## Fe-Co-Pt compound Fe9CoPt2 (No. 12)
PBEsol results
smallest first-neighbour distance of iron: 2.405 angstrom
first-shell Fe bond distance (max.): 3.025 angstrom

## Hf-Fe compound Hf5Fe (No. 12)
r2SCAN results
smallest first-neighbour distance of iron: 2.553 angstrom
first-shell Fe bond distance (max.): 2.553 angstrom